formula	space group	functional	bulk modulus B [GPa]
Ca1 Ga1 Li1 N2	#14	DFT (r2SCAN)	115
Bi1 Ir1 Se1	#198	DFT (r2SCAN)	128
Al2 Nb3	#127	DFT (r2SCAN)	166
Pb3 Yb1	#221	DFT (r2SCAN)	47
Al4 Ru3 Zn1	#123	DFT (r2SCAN)	184
Cu3 In2 Pd3	#47	DFT (r2SCAN)	147
Ac2 Br2 Si1	#164	r2SCAN+rVV10	26
ScPSe2S2	P-1	r2SCAN+rVV10	24